Simulation summary

Formula, Method, Remark, p-type Schottky barrier [eV]
AuTi on top of zirconia, r²SCAN with HSE06 band edges, a learned potential made the glass; doubtful, 4.02
Pd₃Zr on top of silica, r²SCAN with HSE06 band edges, a learned potential made the glass; doubtful, 4.99